Simulation summary

According to PBEsol, PtZn in P63/mmc, hexagonal has an electronic density of states near the Fermi level (within about 0.2 eV) of 0.272 states/eV per atom.